r²SCAN+D3(BJ) run on Sc3CF3 in R-3 finished: volume = 13.1 Å³ per atom